Ti$_2$In (space group P6$_3$/mmc)
functional: DFT-PBEsol
elastic stiffness constant C$_{33}$: 230.2 GPa
elastic stiffness constant C$_{44}$: 50.82 GPa
Poisson's ratio (Hill): 0.300
isotropic aggregate V$_P$: 5.365 km/s
polycrystalline shear wave velocity: 2.868 km/s
elastic Debye temperature θ$_D$: 364.6 K